Q: What does r2SCAN give for Ni replacing Sn in Zn<sub>2</sub>SnO<sub>4</sub> (P4<sub>1</sub>22)?
A: The no. of unpaired e⁻ (charge 0) is 0.0, the no. of unpaired e⁻ (charge -1) is 1, the no. of unpaired e⁻ (charge -2) is 2, the μ_Ni in the PAW sphere at defect charge state q = -1 is 0.91 μB and the μ_Ni in the PAW sphere at defect charge state q = -2 is 1.66 μB.

Task: estimate the r2SCAN result for Ag replacing Y in YAl<sub>3</sub>N<sub>4</sub> (Cm) (ordered alloy) (remark: the spin is unsure).
Answer: no. of unpaired e⁻ (charge +2) 0.0, no. of unpaired e⁻ (charge 0) 2, no. of unpaired e⁻ (charge -1) 1, no. of unpaired e⁻ (charge -2) 0.0, μ_Ag in the PAW sphere at defect charge state q = 0 0.39 μB and μ_Ag in the PAW sphere at defect charge state q = -1 0.22 μB

Task: estimate the r2SCAN result for Rh replacing C in Si<sub>2</sub>CN<sub>4</sub> (Aea2) (remark: the spin is unsure).
Answer: no. of unpaired e⁻ (charge +1) 0.0, no. of unpaired e⁻ (charge -2) 1, no. of unpaired e⁻ (charge -3) 2, no. of unpaired e⁻ (charge -4) 1, μ_Rh in the PAW sphere at defect charge state q = -2 0.57 μB and μ_Rh in the PAW sphere at defect charge state q = -3 1.22 μB

Q: What does r2SCAN give for Sr on Zr's site in HfZrO4 (Cmmm)?
A: The no. of unpaired e⁻ (charge 0) is 0.0, the no. of unpaired e⁻ (charge -1) is 1 and the no. of unpaired e⁻ (charge -2) is 0.0.

Q: What does r²SCAN+rVV10 give for Ca on Al's site in Al4Sb3As (P-43m) (an ordered alloy)?
A: The no. of unpaired e⁻ (charge 0) is 1, the no. of unpaired e⁻ (charge -1) is 0.0 and the μ_Ca in the PAW sphere at defect charge state q = 0 is 0.02 μB.

Task: estimate the r2SCAN result for Se replacing O in tetragonal GeO<sub>2</sub>.
Answer: no. of unpaired e⁻ (charge +4) 0.0, no. of unpaired e⁻ (charge +2) 0.0, no. of unpaired e⁻ (charge +1) 1 and no. of unpaired e⁻ (charge 0) 0.0

Task: estimate the r2SCAN result for Bi on La's site in rhombohedral LaAlO3 (R-3c) (remark: the spin is unsure).
Answer: no. of unpaired e⁻ (charge 0) 0.0, no. of unpaired e⁻ (charge -1) 1 and μ_Bi in the PAW sphere at defect charge state q = -1 0.57 μB

Task: estimate the r²SCAN+rVV10 result for interstitial Cl in MgZnSe<sub>2</sub> (P-4m2) (ordered alloy) (remark: a lower state may be missing; the guest may have taken a host atom's site).
Answer: no. of unpaired e⁻ (charge +1) 0.0

Q: What does r2SCAN give for P replacing O in wurtzite ZnO?
A: The no. of unpaired e⁻ (charge +3) is 0.0.

Task: estimate the r2SCAN result for interstitial Cr in Al8SbAs7 (F-43m) (an ordered alloy) (remark: a lower state may be missing).
Answer: no. of unpaired e⁻ (charge +2) 4, no. of unpaired e⁻ (charge +1) 5, μ_Cr in the PAW sphere at defect charge state q = +2 3.37 μB and μ_Cr in the PAW sphere at defect charge state q = +1 3.54 μB

Task: estimate the r2SCAN result for Mn on In's site in InAl3P4 (P-43m) (an ordered alloy).
Answer: no. of unpaired e⁻ (charge +1) 3, no. of unpaired e⁻ (charge 0) 4, no. of unpaired e⁻ (charge -1) 5, μ_Mn in the PAW sphere at defect charge state q = +1 3.45 μB, μ_Mn in the PAW sphere at defect charge state q = 0 3.82 μB and μ_Mn in the PAW sphere at defect charge state q = -1 4.20 μB

Task: estimate the r2SCAN result for K replacing Ga in GaAl<sub>3</sub>P<sub>4</sub> (P-43m) (ordered alloy) (remark: the spin is unsure).
Answer: no. of unpaired e⁻ (charge +1) 3, no. of unpaired e⁻ (charge 0) 2, no. of unpaired e⁻ (charge -1) 1, no. of unpaired e⁻ (charge -2) 0.0, μ_K in the PAW sphere at defect charge state q = +1 0.12 μB and μ_K in the PAW sphere at defect charge state q = 0 0.08 μB

Q: What does r2SCAN give for interstitial Pd in rhombohedral YOF (R-3m) (remark: the spin is unsure; a lower state may be missing)?
A: The no. of unpaired e⁻ (charge +4) is 0.0, the no. of unpaired e⁻ (charge +3) is 1, the no. of unpaired e⁻ (charge +1) is 1, the no. of unpaired e⁻ (charge 0) is 0.0, the no. of unpaired e⁻ (charge -2) is 0.0 and the μ_Pd in the PAW sphere at defect charge state q = +3 is 0.49 μB.

Q: What does r2SCAN give for interstitial Mo in MgZnO<sub>2</sub> (Pmc2<sub>1</sub>) (ordered alloy) (remark: the spin is unsure; a lower state may be missing; the guest may have taken a host atom's site)?
A: The no. of unpaired e⁻ (charge +4) is 2.

Q: What does r2SCAN give for interstitial Al in zircon-type ZrSiO<sub>4</sub> (remark: the spin is unsure; a lower state may be missing)?
A: The no. of unpaired e⁻ (charge +3) is 0.0, the no. of unpaired e⁻ (charge +1) is 0.0, the no. of unpaired e⁻ (charge 0) is 1 and the μ_Al in the PAW sphere at defect charge state q = 0 is 0.00 μB.

Q: What does r²SCAN+rVV10 give for Mo replacing Bi in rhombohedral Bi<sub>2</sub>Te<sub>3</sub> (remark: the spin is unsure)?
A: The no. of unpaired e⁻ (charge 0) is 3 and the μ_Mo in the PAW sphere at defect charge state q = 0 is 2.52 μB.